First-principles data

formula	space group	method	result
kuksite (O14P2Pb3TeZn3)	-	r2SCAN	mean atoms-in-molecules (AIM) charge on Pb 1.50 e; mean atoms-in-molecules (AIM) charge on Zn 1.39 e; mean atoms-in-molecules (AIM) charge on P 3.85 e; mean atoms-in-molecules (AIM) charge on Te 3.44 e; mean atoms-in-molecules (AIM) charge on O -1.41 e
La4NS3	I4/mmm	r2SCAN	mean atoms-in-molecules (AIM) charge on La 1.62 e; mean atoms-in-molecules (AIM) charge on N -1.86 e; mean atoms-in-molecules (AIM) charge on S -1.54 e
FeO9Sb2Sr3	C2/m, monoclinic	r2SCAN+U	mean atoms-in-molecules (AIM) charge on Sr 1.64 e; mean atoms-in-molecules (AIM) charge on Fe 1.53 e; mean atoms-in-molecules (AIM) charge on Sb 3.06 e; mean atoms-in-molecules (AIM) charge on O -1.40 e
In4La4Y3	Immm, orthorhombic	r2SCAN	mean atoms-in-molecules (AIM) charge on La 0.72 e; mean atoms-in-molecules (AIM) charge on Y 1.36 e; mean atoms-in-molecules (AIM) charge on In -1.73 e
La5Mg8Sn8	C2/m, monoclinic	r2SCAN	mean atoms-in-molecules (AIM) charge on La 1.42 e; mean atoms-in-molecules (AIM) charge on Mg 1.46 e; mean atoms-in-molecules (AIM) charge on Sn -2.34 e
SnCl4·2H2O	Pbcn, orthorhombic	r2SCAN+rVV10	mean atoms-in-molecules (AIM) charge on Sn 2.30 e; mean atoms-in-molecules (AIM) charge on O -1.24 e; mean atoms-in-molecules (AIM) charge on H 0.64 e; mean atoms-in-molecules (AIM) charge on Cl -0.59 e
Ga6LaNi	P4/mmm, tetragonal	r2SCAN	mean atoms-in-molecules (AIM) charge on La 1.43 e; mean atoms-in-molecules (AIM) charge on Ni -0.57 e; mean atoms-in-molecules (AIM) charge on Ga -0.14 e
Co3GeSi2	P6/mmm, hexagonal	r2SCAN	mean atoms-in-molecules (AIM) charge on Co -0.39 e; mean atoms-in-molecules (AIM) charge on Ge 0.30 e; mean atoms-in-molecules (AIM) charge on Si 0.44 e
Ag5Ba6Pd	Cmmm, orthorhombic	r2SCAN	mean atoms-in-molecules (AIM) charge on Ba 1.14 e; mean atoms-in-molecules (AIM) charge on Pd -1.43 e; mean atoms-in-molecules (AIM) charge on Ag -1.08 e
Ag2Se4Sn3	C2/m, monoclinic	r2SCAN+rVV10	mean atoms-in-molecules (AIM) charge on Ag 0.28 e; mean atoms-in-molecules (AIM) charge on Sn 0.93 e; mean atoms-in-molecules (AIM) charge on Se -0.84 e
CoIn3Y4	P4/mmm, tetragonal	r2SCAN	mean atoms-in-molecules (AIM) charge on Y 1.41 e; mean atoms-in-molecules (AIM) charge on Co -1.59 e; mean atoms-in-molecules (AIM) charge on In -1.35 e
CoFeO8Sr4	Cmmm, orthorhombic	r2SCAN+U	mean atoms-in-molecules (AIM) charge on Sr 1.60 e; mean atoms-in-molecules (AIM) charge on Co 1.73 e; mean atoms-in-molecules (AIM) charge on Fe 1.97 e; mean atoms-in-molecules (AIM) charge on O -1.26 e
AgCrO6Pu	P-31c, trigonal	r2SCAN+U	mean atoms-in-molecules (AIM) charge on Ag 1.04 e; mean atoms-in-molecules (AIM) charge on Cr 1.96 e; mean atoms-in-molecules (AIM) charge on Pu 2.70 e; mean atoms-in-molecules (AIM) charge on O -0.95 e
Ba2O6SbTl	Fm-3m, cubic	r2SCAN	mean atoms-in-molecules (AIM) charge on Tl 1.71 e; mean atoms-in-molecules (AIM) charge on Ba 1.60 e; mean atoms-in-molecules (AIM) charge on Sb 3.04 e; mean atoms-in-molecules (AIM) charge on O -1.33 e
AgCu3S2	Ibam, orthorhombic	r2SCAN	mean atoms-in-molecules (AIM) charge on Ag 0.40 e; mean atoms-in-molecules (AIM) charge on Cu 0.40 e; mean atoms-in-molecules (AIM) charge on S -0.81 e
Ti4InC2Se	P-6m2	r2SCAN	mean atoms-in-molecules (AIM) charge on Ti 1.55 e; mean atoms-in-molecules (AIM) charge on In -0.82 e; mean atoms-in-molecules (AIM) charge on C -2.10 e; mean atoms-in-molecules (AIM) charge on Se -1.16 e
NaRbS3Zr	C2/c, monoclinic	r2SCAN+rVV10	mean atoms-in-molecules (AIM) charge on Rb 0.83 e; mean atoms-in-molecules (AIM) charge on Na 0.86 e; mean atoms-in-molecules (AIM) charge on Zr 2.14 e; mean atoms-in-molecules (AIM) charge on S -1.27 e
O5PoRa2	C2/c, monoclinic	r2SCAN	mean atoms-in-molecules (AIM) charge on Ra 1.64 e; mean atoms-in-molecules (AIM) charge on Po 2.94 e; mean atoms-in-molecules (AIM) charge on O -1.24 e
Hf3Sb	I-4, tetragonal	r2SCAN	mean atoms-in-molecules (AIM) charge on Hf 0.64 e; mean atoms-in-molecules (AIM) charge on Sb -1.91 e
Br6In2KPu	R3, rhombohedral	r2SCAN+U	mean atoms-in-molecules (AIM) charge on K 0.86 e; mean atoms-in-molecules (AIM) charge on In 0.75 e; mean atoms-in-molecules (AIM) charge on Pu 1.95 e; mean atoms-in-molecules (AIM) charge on Br -0.72 e
FeGaMo2N	P4/mmm, tetragonal	r2SCAN	mean atoms-in-molecules (AIM) charge on Mo 0.67 e; mean atoms-in-molecules (AIM) charge on Fe 0.42 e; mean atoms-in-molecules (AIM) charge on Ga -0.19 e; mean atoms-in-molecules (AIM) charge on N -1.58 e
Zr3TiAs2P2	P3m1	r2SCAN	mean atoms-in-molecules (AIM) charge on Zr 1.68 e; mean atoms-in-molecules (AIM) charge on Ti 1.49 e; mean atoms-in-molecules (AIM) charge on As -1.44 e; mean atoms-in-molecules (AIM) charge on P -1.82 e
FeHf	Pm-3m, cubic	r2SCAN	mean atoms-in-molecules (AIM) charge on Hf 1.29 e; mean atoms-in-molecules (AIM) charge on Fe -1.29 e
W3Mo	P4/mmm	r2SCAN	mean atoms-in-molecules (AIM) charge on W -0.04 e; mean atoms-in-molecules (AIM) charge on Mo 0.13 e
Nb3Ta2Zr	P4/mmm, tetragonal	r2SCAN	mean atoms-in-molecules (AIM) charge on Zr 0.72 e; mean atoms-in-molecules (AIM) charge on Ta -0.14 e; mean atoms-in-molecules (AIM) charge on Nb -0.15 e
Fe6Ga6Mn	Immm, orthorhombic	r2SCAN	mean atoms-in-molecules (AIM) charge on Mn 0.72 e; mean atoms-in-molecules (AIM) charge on Fe -0.04 e; mean atoms-in-molecules (AIM) charge on Ga -0.08 e
La2Mg3Zn	R-3m, rhombohedral	r2SCAN	mean atoms-in-molecules (AIM) charge on La 0.83 e; mean atoms-in-molecules (AIM) charge on Zn -1.92 e
InNa	Fd-3m, cubic	r2SCAN	mean atoms-in-molecules (AIM) charge on Na 0.78 e; mean atoms-in-molecules (AIM) charge on In -0.78 e
Br6I2Tl	C2/c, monoclinic	r2SCAN+rVV10	mean atoms-in-molecules (AIM) charge on Tl 1.13 e; mean atoms-in-molecules (AIM) charge on I 0.40 e; mean atoms-in-molecules (AIM) charge on Br -0.32 e
Bi3CZr5	P63/mcm, hexagonal	r2SCAN	mean atoms-in-molecules (AIM) charge on Zr 1.27 e; mean atoms-in-molecules (AIM) charge on C -2.05 e; mean atoms-in-molecules (AIM) charge on Bi -1.43 e
thulium	R-3m, rhombohedral	r2SCAN	mean atoms-in-molecules (AIM) charge on Tm 0.02 e
Ca2Mn2NP2	C2/m, monoclinic	r2SCAN	mean atoms-in-molecules (AIM) charge on Ca 1.45 e; mean atoms-in-molecules (AIM) charge on Mn 0.86 e; mean atoms-in-molecules (AIM) charge on P -1.47 e; mean atoms-in-molecules (AIM) charge on N -1.68 e